Simulation summary

the gas-phase reaction HfCp2Cl2 + SiH(OSiH3)3 → Hf(Si(OSiH3)3)Cp2Cl + HCl (second reactant: a molecular model of a hydride; surface modeled: silica) was studied in ωB97X-D3(BJ), where its Hf-Si distance (new bond, first product) equals 2.66 angstrom, its Mayer bond order (MBO) of the newly formed Hf–Si bond in the first product equals 0.85, its Hirshfeld partial charge on the Hf atom of the first product equals 0.42 e, its length of the new hydrogen–chlorine bond in the second reaction product equals 1.28 angstrom and its Mayer bond order (MBO) of the newly formed H–Cl bond in the second product equals 0.99.

Within ωB97X-D3(BJ), the gas-phase reaction Hf(CH3O)3Cp + SiH(OSiH3)3 → Hf(Si(OSiH3)3)(CH3O)2Cp + CH3OH (second reactant: a molecular model of a hydride; surface modeled: silica) is found to have a Hf-Si distance (new bond, first product) of 2.69 angstrom, a Mayer bond order (MBO) of the newly formed Hf–Si bond in the first product of 0.89, a Hirshfeld partial charge on the Hf atom of the first product of 0.59 e, a length of the new hydrogen–oxygen bond in the second reaction product of 0.96 angstrom and a Mayer bond order (MBO) of the newly formed H–O bond in the second product of 0.98.

gaseous Hf(SiH3)Cl3⁺ (doublet, cation of: trichloro(silyl)hafnium) was studied in ωB97X-D3(BJ), where its r(Hf-Si) equals 2.949 angstrom, its centre-to-ligand Hf–Cl distance equals 2.280 angstrom, its angle subtended at Hf by two Cl atoms equals 118 degrees, its smallest Cl–Hf–Si valence angle equals 97 degrees and its maximum Cl-Hf-Si angle equals 99 degrees.

gaseous Hf(SiMe3)(NMe2)3 was studied in PBE0-D3(BJ), where its Hf-Si bond length (central atom to ligand) equals 2.746 angstrom, its Hf-N bond length (central atom to ligand) equals 2.016 angstrom, its intrinsic atomic orbital charge on the central Hf equals 1.17 e and its central-atom Hf charge from Bader charge analysis equals 2.21 e.

the gas-phase reaction HfCpCl3 + SiH(OSiH3)3 → Hf(Si(OSiH3)3)Cl3 + CpH (second reactant: a molecular model of a hydride; surface modeled: silica) was studied in ωB97X-D3(BJ) (remark: the new group bends back onto the metal, which a surface may not allow), where its Hf-Si distance (new bond, first product) equals 2.70 angstrom, its Mayer bond order (MBO) of the newly formed Hf–Si bond in the first product equals 0.92 and its Hirshfeld partial charge on the Hf atom of the first product equals 0.55 e.

Within ωB97X-D3(BJ), the gas-phase reaction HfI4 + Si(OH)3(Si(OH)3) → Hf(Si(OH)3)I3 + SiI(OH)3 (second reactant: a molecular model of an oxygen vacancy, which is an Si-Si bond; surface modeled: silica) (remark: the new group bends back onto the metal, which a surface may not allow) is found to have a Hf-Si distance (new bond, first product) of 2.62 angstrom, a Mayer bond order (MBO) of the newly formed Hf–Si bond in the first product of 0.86 and a Hirshfeld partial charge on the Hf atom of the first product of 0.40 e.

HfCl$_4$ + SiH$_4$ → Hf(SiH$_3$)Cl$_3$ + HCl (silylation, gas phase) was studied in ωB97X-D3(BJ), where its Hf-Si distance (new bond, first product) equals 2.69 angstrom, its Mayer bond order (MBO) of the newly formed Hf–Si bond in the first product equals 0.97, its Hirshfeld partial charge on the Hf atom of the first product equals 0.60 e, its length of the new hydrogen–chlorine bond in the second reaction product equals 1.28 angstrom and its Mayer bond order (MBO) of the newly formed H–Cl bond in the second product equals 0.99.